Calculated properties

We ran r²SCAN on cubic AuRb in Pm-3m, no. 221 (biaxial ε∥ = -3%, (001) plane) and found that its strain-induced change in total energy is 5.338 meV per atom and its average in-plane stress (tensile positive) is -0.799 GPa. When CaF2-type NiSi2 (-3% [001] uniaxial strain) is calculated with PBEsol, the density of electronic states g(E) within roughly 0.2 eV on either side of the Fermi level is 0.294 states/eV per atom, the average electron speed at the Fermi level is 6.470 10⁵ m/s, the strain-induced change in total energy is 3.294 meV per atom and the longitudinal stress in uniaxial tension (+) or compression (−) is -2.777 GPa. When trigonal Al10TiNb in P312, no. 149 is calculated with r²SCAN (remark: doubtful), the density of electronic states g(E) within roughly 0.4 eV on either side of the Fermi level is 0.586 states/eV per atom. When orthorhombic Hg7Pd in Pmm2, no. 25 is calculated with PET-OMAD-S (machine-learned potential) (remark: without LO-TO splitting), the ω_max(Γ) is 185 cm^-1. We ran PBE on cubic CdNi2Ru in Fm-3m, no. 225 and found that its ΔHf is 0.29 eV per atom. We ran PET-MAD-S 1.6 (machine-learned potential) on orthorhombic ordered PbS0.25Se0.25Te0.5 in Pmm2, no. 25 (biaxial ε∥ = +1.6%, (001) plane) and found that its volume per atom is 32.3 Å3/atom. We ran PBE on tetragonal ordered Cd0.5Hg0.5Se in P-4m2, no. 115 and found that its B0 is 44 GPa. When Cs4Mg3CoF12 in R-3m is calculated with r²SCAN, the magnetic moment is 0.15 μ_B/atom. When trigonal Al6Pt3Ir in P3m1, no. 156 is calculated with PET-OMat-S (machine-learned potential), the elastic stiffness constant C44 is 78.34 GPa. We ran r²SCAN on orthorhombic ReMoS2Te2 in Imm2, no. 44 (biaxial ε∥ = -1%, (010) plane) and found that its first-shell Re bond distance (max.) is 2.353 Å and its εzz (z normal to the (010) plane) is 0.876 %. We ran PET-OMAD-S (machine-learned potential) on hexagonal IrMn3 in P63/mmc, no. 194 (-1.5% [1-100] uniaxial strain) and found that its strain-induced change in total energy is 3.012 meV per atom and its longitudinal stress in uniaxial tension (+) or compression (−) is -5.815 GPa. When ZrO2 (Fm-3m) is measured, the band gap is 5.8 eV (cubic fluorite, indirect). When cubic ZrO2 is calculated with TPSS, the calculated band gap is 3.54 eV. When tetragonal Sn2HgCa in P4/mmm, no. 123 is calculated with PBEsol+D3(BJ) (remark: doubtful), the average electron speed at the Fermi level is 6.661 10⁵ m/s. When hcp Li in P63/mmc is calculated with r²SCAN, the density of electronic states g(E) within roughly 0.2 eV on either side of the Fermi level is 0.456 states/eV per atom and the average electron speed at the Fermi level is 8.413 10⁵ m/s. We ran PW91 on rhombohedral Al4Ni3Pt in R3, no. 146 and found that its ΔHf is -0.76 eV per atom. We ran LDA on hexagonal V2ScN2Br in P-6m2, no. 187 (remark: doubtful: it includes the strain energy of another functional's geometry) and found that its ΔHf is -1.27 eV per atom.